We ran N12 on Ca4Pt3 (R-3m, #166) and found that its density of states within about 0.4 eV of the Fermi level is 0.347 states/eV per atom. When a B dopant on a Ge site (B_Ge) (site 5 of 5) in GeC (P3m1, #156) (1 in 15) is calculated with DFT-r2SCAN, the substitution energy is 1.18 eV. We ran DFT-HSE06 on As substituting for P (next to 1 B) in InAlBP3 (P3m1) (1 in 27) and found that its calculated widest gap near the Fermi level is 1.055 eV and its calculated gap between filled and empty levels is 1.055 eV. We ran DFT-r2SCAN on MgIn7 (Fm-3m, #225) and found that its lattice constant a is 9.319 Å. When Ta3VMn4Co8 (Pm-3m) is calculated with DFT-PBEsol, the bulk modulus is 218 GPa. We ran DFT-PBEsol on Co3NiCu3 (R3m) and found that its magnetic moment is 0.77 μB/atom. We ran DFT-r2SCAN on CrPd3Pt (Cm, #8) and found that its volume is 14.9 Å³/atom. We ran r2SCAN+rVV10 on the FeRhCo2 (100) surface (I-4m2, #119) (7.2 Å film) and found that its density of states within about 0.2 eV of the Fermi level is 0.759 states/eV per atom, its spin polarisation near the Fermi level is -61.04 % and its largest spin moment on one atom is 3.309 μB. We ran DFT-r2SCAN on a Sb dopant on a Nb site (Sb_Nb) in Zr3NbC2N2 (P-6m2, #187) (1 in 4) and found that its lattice constant a is 3.207 Å, its lattice constant c is 10.99 Å, its mean distance from the doped site to its 6 nearest neighbours is 2.323 Å and its change in volume per atom is 1.323 %. We ran DFT-r2SCAN on the BaNiGe2 (11-20) surface (R-3m, #166) (8.1 Å film) and found that its work function is 3.05 eV. We ran r2SCAN+SOC on a neutral native Ge interstitial (Ge_i) in Ge6Si5C3 (Cm, #8) (28-atom cell) and found that its density of states within about 0.4 eV of the Fermi level is 0.112 states/eV per atom. As measured, undoped Ba5Ta4O15 (layered perovskite type, P-3m1) has a band gap of 3.9 eV (powder). We ran DD-PBE0 on Cs substituting for Ba (site 1 of 3) in Ba5Ta4O15 (P-3m1) (1 in 5) (remark: doubtful: the k-mesh, or the interpolation on it, may be too coarse) and found that its calculated widest gap near the Fermi level is 4.159 eV. We ran DFT-HSE06 on the ZrNi2Si2 (100) surface (I4/mmm, #139) (7.5 Å film) and found that its work function is 4.55 eV. When Pb substituting for Si in stannite Cu2HgSiTe4 (I-42m) (1 in 4) is calculated with DFT-HSE06, the calculated widest gap near the Fermi level is 0.242 eV and the calculated gap between filled and empty levels is 0.242 eV. We ran vdW-DF-C09 on B5N3As2 (Cm, #8) (remark: doubtful: it includes the strain energy of another functional's geometry) and found that its formation energy is -0.45 eV/atom. We ran DFT-r2SCAN on a slab model of the (101) surface of W2Cr (about 12 Å thick ({310} on the underlying cubic axes), with Mn for the outermost W) (remark: doubtful) and found that its density of states within about 0.2 eV of the Fermi level is 0.617 states/eV per atom, its spin polarisation near the Fermi level is 15.90 % and its largest spin moment on one atom is 3.718 μB.